DFT results

Calculations on Ba-doped Sr4Ti3O10 (Ruddlesden-Popper phase, 4 Sr replaced per 2 formula units) (lowest-energy ordering among those sampled, stress-free cell, SG Fmm2) with r2SCAN+rVV10 (remark: not checked against measurements) yield a largest O displacement magnitude u_max from ideal positions of 0.11 Å.
Calculations on a rutile cell of 12 TiO2 formula units in which 2 Zn and 4 Ta occupy Ti sites (lowest arrangement found, stress-free, space group Cmmm) with r2SCAN+rVV10 (remark: not checked against measurements) yield a largest O displacement magnitude u_max from ideal positions of 0.13 Å.
With r2SCAN+rVV10, we obtain for perovskite BaTiO3 with 2 substitutional In_Ti and 1 V_O in 8 formula units (lowest-energy config. found, stress σ = 0, s.g. P1) (remark: not checked against measurements) a largest O displacement magnitude u_max from ideal positions of 0.30 Å.